When the aqueous equilibrium [Fe(C3H2O4)2(H2O)2]⁻ + C3H2O4²⁻ ⇌ [Fe(C3H2O4)3]³⁻ + 2 H2O (ligand, in any protonation state: malonate) is calculated with LC-ωPBE-D3(BJ)/SMD//B3LYP-D4 with no outer waters (remark: the same calculation in ωB97M-V/SMD missed its lab check; the method's mean absolute error on like measurements is 10.4 log units), the log10 of the complex formation constant at 25 °C is 12.9.

When P substituting for C complexed with vanadium substituting for Si in 4H-silicon carbide (4H polytype, charge +1, spin 1/2, on the quasi-cubic site of C and the quasi-cubic site of Si, about Cs symmetry, nucleus: C with 4 Si at 1.86 to 1.89 Å, 4.03 Å from the atom with the most spin, mean of 2 alike) is calculated with PBEsol on HSE06 geometries, the A_iso(¹³C) is 11.2 MHz, the b(¹³C) (where A∥ = a + 2b) is 1.10 MHz and the site spin magnetisation (Voronoi-cell integration) is 0.010 electrons.

When gaseous TiCl3(hfac) (name: trichloro(hexafluoroacetylacetonato)titanium) is calculated with PBE0-D3(BJ)//ωB97X-D3(BJ) (remark: not checked against measurements), the vertical IP is 10.35 eV, the adiabatic ionization energy is 9.82 eV, the electron affinity (vertical) is 2.61 eV, the adiabatic EA is 2.97 eV and the vertical detachment energy of the anion is 3.53 eV.

When the reaction MoH2(EtCp)2* + O* → MoH2(cyclo[C(CH2CH2)CHCHCHCH])(EtCp)* + OH* on Mo(110) precovered with 9.1 O per nm² (surface cell area 1.75 nm²) is calculated with rev-vdW-DF2 (remark: this method missed its lab check on clean surfaces' barriers; the clean surface's cell may differ in width), the ETS(covered) − ETS(clean), both relative to the gas phase is 1.92 eV.

When the elementary step HN(CH3)2* → CH3NHCH2* + H* at the Co/Si-terminated (110) surface of CoSi2 is calculated with rev-vdW-DF2 (remark: this method missed its lab check), the reaction barrier measured from the adsorbed reactant is 0.97 eV and the apparent activation energy relative to the gas-phase reactant is -0.28 eV.

We ran r2SCAN meta-GGA on hexagonal WC (tungsten carbide) in P-6m2, #187 (WC-type phase, uniaxially strained normal to (11-20), no Poisson relaxation) and found that its d(W–C) of the most stretched bond at tensile strain ε = 15% is 2.345 Å, its d(W–C) of the most stretched bond at tensile strain ε = 18% is 2.378 Å, its d(W–C) of the most stretched bond at tensile strain ε = 21% is 2.413 Å, its d(W–C) of the most stretched bond at tensile strain ε = 24% is 2.450 Å, its d(W–C) of the most stretched bond at tensile strain ε = 27% is 2.487 Å and its d(W–C) of the most stretched bond at tensile strain ε = 30% is 2.526 Å.

We ran finite-field PBEsol on those unreacted Si-H bonds that were held in place (4 per cell) around the step O-H* + Hf(NEtMe)4 → O-Hf(NEtMe)3* + HNEtMe on OH/H-terminated Si(100)-(2×1) (one of each per dimer, all OH on the same side of the dimer row) (cell area 1.2 nm²) (remark: not checked against measurements; the product may have lower forms; each bond is taken as a local mode) and found that its combined infrared band strength of their stretches following the step, for polarisation normal to the surface is 50 km/mol.

We ran r2SCAN+rVV10 on antipolar orthorhombic (Pbca) HfO2 with Al on 12.5% of the cation sites, Si on 6.25% of the cation sites and compensating vacancies on 3.12% of the O sites (stress-free, one quasi-random Hf26Al4Si2O62 cell) (remark: not checked against measurements) and found that its energy above the polar orthorhombic phase (Pca2_1) is -21.7 meV per formula unit.

We ran HSE06 on r2SCAN geometries on a Zn atom (bonded to 4 O; 3.76 Å from the defect) at interstitial H (charge +1; as a hydroxyl; nearest metals Zn at 2.5 Å, Ga at 2.5 Å, Zn at 2.5 Å, Zn at 2.6 Å and Ga at 2.8 Å) in Ga-Zn-O in the amorphous phase (Ga:Zn at. ratio 1:1) (remark: such values missed their lab check; a learned potential made the glass; includes a lasting rearrangement of the glass) and found that its ⁶⁷Zn quadrupolar coupling constant C_Q is -18.3 MHz.

We ran HSE06 on r2SCAN geometries on an O atom (bonded to 5 In; 3.02 Å from the defect) at interstitial H (charge -1; as a hydroxyl; nearest metals Ga at 2.6 Å, In at 2.7 Å, In at 2.7 Å, In at 2.8 Å and Ga at 3.0 Å) in In-Ga-O in the amorphous phase (In:Ga at. ratio 2:1) (remark: such values missed their lab check; a learned potential made the glass; it may ionize in a larger cell; metals trap two of the electrons, and in HSE06 such forms are almost never as stable as charge +1) and found that its ¹⁷O quadrupolar coupling constant C_Q is 2.11 MHz.

We ran DD-PBE0 on HSE06 geometries on a nearest-neighbor Sc_Ga–Zn_Ga pair in GaN (gallium nitride) (charge 0, spin 1/2, about Cs symmetry, nucleus: N with 2 Ga at 1.91 Å, 1 Zn at 1.97 Å and 1 Sc at 2.06 Å, 3.25 Å from the atom with the most spin) and found that its a_iso(¹⁴N) is 2.90 MHz, its ¹⁴N anisotropic hyperfine constant b (A∥ = a + 2b) is 4.72 MHz, its e²Qq/h (¹⁴N) is -1.25 MHz and its site spin magnetisation (Voronoi-cell integration) is 0.090 electrons.

We ran r2SCAN-D4 on a saddle from the learned potential OrbMol-v2 on the gas-phase ligand exchange PtH(MeCp)(CH3)2 + SiH4 → PtH2(MeCp)(CH3) + SiH3CH3 (remark: not checked against measurements; DFT didn't confirm this saddle) and found that its electronic energy change from the separated reactants to the transition structure on the singlet potential energy surface is 143.1 kJ/mol.

When cleavage on the (211) plane of CaO in Fm-3m (cut between atomic planes 0.98 Å apart, with Ca and O outermost on both sides) is calculated with PBEsol on rescaled r2SCAN geometries (remark: not checked against measurements), the relaxed cleavage energy (sum over both faces, 1×1 cell) is 3.82 J/m^2, the ideal work of separation W_sep to create two unrelaxed surfaces is 6.03 J/m^2 and the critical stress σc for rigid cleavage, estimated at the r²SCAN peak-stress opening is 29.4 GPa.

We ran HSE06 on r2SCAN geometries on an H atom (neighbours In at 1.76 Å (which has 4 O), Zn at 1.99 Å (4 O); nearest O at 2.48 and 2.52 Å; H at 2.17 Å) at an O vacancy holding two H (charge 0; as two H on metals; the missing O was bonded to 3 In and 1 Zn; nearest metals In at 2.0 Å, Zn at 2.3 Å, In at 2.5 Å, In at 2.5 Å and Zn at 2.6 Å) in a-InGaZnO (In:Ga:Zn = 2:1:3) (remark: such values missed their lab check, which had only other elements; a learned potential made the glass) and found that its ²H C_Q is 0.064 MHz and its asymmetry parameter of the nuclear quadrupole interaction is 0.09.

We ran r2SCAN with semicore states on an O atom (bonded to 1 In and 3 Zn at 1.91 to 2.40 Å) in amorphous In-Zn oxide (In:Zn = 1:2) (defect-free, quenched sample 3) (remark: such values missed their lab check; a learned potential made the glass) and found that its ¹⁷O quadrupolar coupling constant C_Q is 3.08 MHz.

We ran HSE06 hybrid DFT on Sb_Mg in tetragonal MgZnSe2 in P-4m2, #115 (alloy with ordered site occupancies) and found that its Sb–Se nearest-neighbour bond length for charge +3 is 2.51 Å, its antimony displacement from the lattice site in the +3 charge state is 0.02 Å, its Sb–Se nearest-neighbour bond length for charge +2 is 2.63 Å, its antimony displacement from the lattice site in the +2 charge state is 0.01 Å, its Sb–Se nearest-neighbour bond length for charge +1 is 2.74 Å and its antimony displacement from the lattice site in the +1 charge state is 0.02 Å.

When polar orthorhombic (Pca21) Hf0.5Zr0.5O2 ((101) layer, -3% biaxial strain, one quasi-random Hf16Zr16O64 structure, lowest polarization-inversion path found with no constraint on the path, 32 formula units) is calculated with r2SCAN+rVV10 (remark: not checked against measurements; the path passes a structure below both polar states; its saddle is one of uniform reversal), the transition-state energy for polarization switching, relative to the initial polar state is 22.7 meV per formula unit.

When Ge on Al's site next to Ge on Al's site in wurtzite AlN in P63mc (charge +1, spin 1/2, about Cs symmetry, nucleus: Al with 4 N at 1.88 to 1.90 Å, 6.23 Å from the atom with the most spin, mean of 2 alike) is calculated with DD-PBE0 on HSE06 geometries (remark: this charge is never the stable one), the quadrupole coupling constant CQ(²⁷Al) is 1.85 MHz and the site spin magnetisation (Voronoi-cell integration) is 0.003 electrons.

When the gas-phase dissociation SePhCl → SeCl + Ph is calculated with B2GP-PLYP-D3(BJ)//ωB97X-D3(BJ) (remark: not checked against measurements), the bond dissociation energy at 0 K is 3.16 eV.

When an O atom (bonded to 2 Ga and 1 Zn; 2.77 Å from the defect) at interstitial H (charge +1; as a hydroxyl; nearest metals Ga at 2.5 Å, Ga at 2.6 Å, Ga at 2.6 Å, Ga at 2.7 Å and Ga at 3.3 Å) in amorphous Ga-Zn oxide (Ga:Zn = 5:1) is calculated with r2SCAN meta-GGA (remark: not checked against measurements; a learned potential made the glass; includes a lasting rearrangement of the glass; without the cell's charged background, about 0.2 eV higher per unit of positive charge; with the core hole its sign may differ), the ΔEB(O 1s, initial state) with respect to the pristine-film O average is -0.78 eV and the ΔEB(O 1s, initial state) with respect to the same site in the defect-free cell is -0.74 eV.

We ran B3LYP-D4/C-PCM with no outer waters on [Ce(C2O4)2(H2O)5] in water (capped square antiprismatic, singlet, ligand bound by 4 carboxyl O; ligand, in any protonation state: oxalate) and found that its largest harmonic wavenumber is 3832 1/cm.

We ran r2SCAN+rVV10 on a surface O atom (bonded to 2 H and Hf; accepting an H bond from O, donating an H bond to N, donating an H bond to O; 0.3 Å below the adsorbate-free surface's top heavy atom) beside reacted Hf(NMe2)4 (split into C6H19HfN3 (with H from the slab, on Hf and O) and C2H7N (with H from the slab, with no bond to the surface)) on hydroxylated monoclinic HfO2(-111), with 2.3 terminal OH, 2.3 bridging OH and 2.3 H2O per nm² (coverage 0.76 per nm²) (remark: other products may be lower) and found that its O-H bond length (min) is 0.99 Å, its maximum bond distance r_max(O–H) is 1.04 Å, its bonded O–Hf distance is 2.23 Å, its H-bond distance as acceptor, measured to the H on the donor O is 2.10 Å, its H···O hydrogen-bond length (as donor) is 1.72 Å and its H···N hydrogen-bond length (as donor) is 1.60 Å.

When Pd_Al in alpha-alumina in R-3c, #167 (charge 0, spin 1/2, about C1 symmetry, nucleus: O with 3 Al at 1.80 to 1.92 Å and 1 Pd at 2.10 Å, 2.1 Å from the atom with the most spin) is calculated with HSE06 hybrid DFT, the p-orbital spin population in the atom's PAW sphere is 0.116 electrons.

We ran PBEsol on r2SCAN geometries on interstitial Ir diffusion in tetragonal Ta (tantalum) in P42/mnm, #136 (remark: not checked against measurements; activation energies built on it missed their lab check) and found that its Em along [001] is 0.87 eV and its Em (3D) is 1.15 eV.

We ran DFT (PBEsol) on (Ba, Mo):HfO2, antipolar orthorhombic Pbca, Ba/(all cations) = 3.12%, Mo/(all cations) = 3.12% (zero pressure, one Hf30BaMoO64 SQS) (remark: not checked against measurements) and found that its shortest pseudocubic lattice parameter is 5.012 Å, its intermediate axis length of the pseudocubic unit cell is 5.068 Å and its pseudocubic long-axis length is 5.232 Å.

We ran DFT-LDA on a parallel bilayer of CdCl2 on SnSe2 in AbC BcA stacking (sites lettered from the bottom, anions in capitals, strained to a common lattice) (remark: not checked against measurements) and found that its valence band edge referenced to the upper vacuum level is -6.020 eV and its CB edge position vs. top vacuum level is -5.365 eV.

When a Zn atom (bonded to 4 O; 3.43 Å from the defect) at interstitial H (charge -1; as H on metal; nearest metals Zn at 1.7 Å, In at 1.9 Å, Zn at 2.8 Å, Zn at 3.0 Å and Zn at 3.4 Å) in In-Zn-O in the amorphous phase (In:Zn at. ratio 2:1) is calculated with HSE06 on r2SCAN geometries (remark: such values missed their lab check; a learned potential made the glass; usually not the lowest form at this charge; includes a lasting rearrangement of the glass), the ⁶⁷Zn quadrupolar coupling constant C_Q is 14.1 MHz.

When a nearest-neighbor Ca_Zr–Si_Zr pair in monoclinic zirconia in P21/c, #14 (charge -1, spin 1/2, about C1 symmetry, nucleus: Zr with 7 O at 2.07 to 2.28 Å, 2.18 Å from the atom with the most spin) is calculated with r2SCAN on HSE06 geometries (remark: this charge is never the stable one; the isotropic part is numerically unsure by about 3 MHz; the isotropic part lacks core polarization; in a test radical the isotropic part was over 25% off the all-electron value), the a_iso(⁹¹Zr) is 4.70 MHz.

When the aqueous oxidation of the Si-Si bond of SiH(SiH3)2-SiH3 (a cluster model of silicon) by HO2⁻ (no further explicit waters, etchant at 1 mol/L, multistep oxidation) is calculated with LC-ωPBE-D3(BJ)/SMD//B3LYP-D4 (remark: this method missed its lab check; no saddle was found, so a constrained structure stands in for it; in ωB97M-V/SMD it lies below a neighboring minimum, so is no barrier from that side; with so few waters the separated reactants lie too high, so the etchant seems too reactive), the relative Gibbs energy of TS1 (Si-O formation, 25 °C, separated reactants taken as zero) is 29.0 kJ/mol.

When a nearest-neighbor Li_Ga–Zn_Ga pair in β-gallium oxide (most stable geometry for each charge state) is calculated with DD-r2SCAN (remark: not checked against measurements), the relaxation volume for q = -1, EF at the VBM is 6.9 Å^3, the charge-state -1 relaxation volume, Fermi level pinned to the conduction band edge is -0.2 Å^3, the ∂E^f/∂ε_biax, (001) plane, tensile ε > 0, q = -1, EF = VBM is -207 meV/% and the ∂E_form/∂ε for [100] uniaxial loading with free lateral relaxation, tensile strain positive, charge -1, Fermi energy at the VBM is -126 meV/%.

When vanadium substituting for Ga in CuAu-ordered GaAlAs2 in P-4m2, #115 (alloy with ordered site occupancies) is calculated with DD-RSH-CAM (remark: this method missed its lab check), the most positive stable charge state is 0.00 e and the minimum stable charge state is -1 e.

When an ordered monolayer of the phosphonic acid C4H11O3P (R-PO(OH)2 → RPO3H* + H*, R = butyl, H* on a surface anion) on bare rutile TiO2(110) (2.61 × 10¹⁴ molecules/cm², 1 per cell) is calculated with r2SCAN+rVV10 on rev-vdW-DF2 geometries (remark: this kind of calculation missed its lab check; sensitive to the slab's thickness; such changes were mostly too negative), the surface-dipole contribution to the work function change on coating (vacuum-level step, no band bending) is -1.19 eV.